According to r2SCAN+rVV10, a free film of brookite (Pbca) TiO2 (bare, from bulk and surface energies alone) (remark: this method missed its lab check; probably wrong, as the bulk phases come out in the wrong order) has a thickness above which it is more stable than the rutile (P42/mnm) phase (at that phase's density) of 5.9 nm.